Simulation summary

Calculations on the aqueous cleavage of the Si-C bond of Si(OH)3-CH2Cl (a cluster model of a low-k film, as made or after a plasma) by HF2⁻ (3 further explicit waters, etchant at 1 mol/L, associative path) with ωB97M-V/C-PCM//B3LYP-D4 (remark: this method missed its lab check) yield an overall free-energy barrier ΔG‡ (25 °C, largest climb from the reactants or any earlier minimum) of 123.3 kJ mol⁻¹ and a decadic logarithm of the Eyring–Polanyi rate per bond in s⁻¹ at 25 °C with etchant at 1 mol dm⁻³ of -8.8.
Calculations on the decomposition of adsorbed cyclo[C(CH2CH3)(SiI3)CHCHCHCH] to surface-bound ethylcyclopentadienyl and SiI3 on the ruthenium/silicon-terminated (110) face of CsCl-structured RuSi with rev-vdW-DF2 (remark: not checked against measurements) yield a reaction energy with each species adsorbed separately of -1.98 eV.
With r2SCAN, we obtain for a junction of two fcc Cu(001) electrodes with 7 N atoms per nm² between them (listed from the bottom up, close-packed rows parallel) (remark: an idealized interface) a Bader charge of interlayer N, averaged over atoms of -1.23 e and a nearest-neighbour N–Cu spacing (minimum) of 1.96 Å.
Calculations on an O atom (neighbours Ga at 1.87 Å (which has 4 O), Ga at 1.91 Å (4 O), Ga at 1.91 Å (4 O)) in non-crystalline In–Ga–Zn oxide with [In]:[Ga]:[Zn] = 1:3:6 (defect-free, quenched sample 3, 1 eV broadening, energy scale calibrated to ZnO's measured peak) with LAK with a full core hole on r²SCAN geometries (remark: such values missed their lab check; a learned potential made the glass) yield an oxygen K-edge photoabsorption onset (defined by σ reaching 0.25 Mb) of 533.16 eV, an O K-edge absorption centroid position in the 528–548 eV window of 538.73 eV, an O K-edge NEXAFS peak position (1st of 3) of 534.7 eV, an O K-edge absorption peak energy (2nd of 3 peaks) of 537.8 eV and an O K-edge XAS peak energy E_peak (3rd of 3) of 546.9 eV.
With LAK + a wind-force scattering model, we obtain for the exchange of a solute Si atom with a neighboring Rh vacancy in Rh (No. 225) (2.69 Å jump with fractional vector 0, 0.5, 0.5) (remark: the same calculation in r2SCAN missed its lab check; its sign is often wrong in transition metals) a wind effective charge–resistivity product K for current along the hop direction (negative if the atom is pushed with the electrons) of 64 μΩ-cm.
Calculations on a terminal O atom attached to only one Hf near the a-HfO2/monolayer WSe2 heterointerface (1.3 Å into the amorphous HfO2 from interface 1) with HISS (remark: one site in one model; the same calculation in HSE06 missed its lab check) yield an effective U for charge state 0 of -0.11 eV.
With r2SCAN, we obtain for a Zn atom (bonded to 4 O; 2.89 Å from the defect) at interstitial H (charge +1; as a hydroxyl; nearest metals Ga at 2.5 Å, Ga at 2.6 Å, In at 2.6 Å, In at 2.7 Å and In at 2.7 Å) in a-InGaZnO4 model prepared by cooling at 3 K/ps (remark: such values missed their lab check; a learned potential made the glass; the sign means little, as η is near 1) a ⁶⁷Zn quadrupole coupling C_Q (eQV_zz/h) of -27.6 MHz and an EFG tensor asymmetry of 0.93.
With rev-vdW-DF2, we obtain for an ordered monolayer of the carboxylic acid C12H24O2 (R-COOH → RCOO* + H*, R = undecyl, H* on a surface anion) on clean monoclinic HfO2(001) (2.53 molecules per nm², 2 per cell) (remark: not checked against measurements; includes a rearrangement of the surface) a reaction energy per molecule relative to the uncoated surface and gas-phase molecules (negative = favorable) of -3.34 eV and an area-normalised energy of reaction between the uncoated substrate and the vapour (negative when exothermic) of -8.4 eV/nm².